First-principles data

optB86b-vdW predicts that a 2D form of CaH2O2 (P-3m1) (1L nanosheet) has a theoretical lowest direct bandgap of 3.398 eV.